According to GGA-PBEsol, SnHgS3 [P21/m, #11] (carriers: holes, per-atom: 0.1) has a superconducting Tc at 0.1 holes/atom of 0.4 K, a Tc (anisotropic, 0.1 holes/atom) of 0.5 K, a λep (hole-doped, 0.1 h⁺/atom) of 0.47 and a logarithmically averaged phonon frequency ωln for hole doping of 0.1 per atom of 4.8 meV.
According to r2SCAN, harmonic, InZn2SbO6 [R3, #146] has a highest r2SCAN phonon frequency of 708 1/cm, a r2SCAN frequency of the softest cell-doubling mode (imaginary shown as negative) of 82 1/cm, an upper-to-lower edge frequency ratio of the lowest phonon band gap (r2SCAN, 1 if no gap) of 1.02, a square root of the one-axis MSD of indium atoms at 0 K calculated with the r²SCAN functional of 0.0323 Å, a r2SCAN In-projected mean phonon frequency ⟨ω⟩ of 175 1/cm and a ⟨F⟩_In (r²SCAN) of 266 N/m.
According to r²SCAN, RhZrGe [Pnma, #62] has a charge-current spin polarization Pj (majority spin positive) of 0.00 %, a lowest intraband plasma frequency over all polarization directions of 2.54 eV, a maximum plasma frequency over all directions of 3.29 eV, a resistivity–MFP product of 17.9 10⁻¹⁶ Ω m², a product of bulk resistivity and mean free path along the most favourable axis of 15.3 10⁻¹⁶ Ω m² and a resistivity × electron MFP, worst axis of 24.5 10⁻¹⁶ Ω m².
At the r²SCAN level, the Al5Sc3O12 (110) surface [Ia-3d, #230] shows a surface energy γ of 2.19 J/m^2.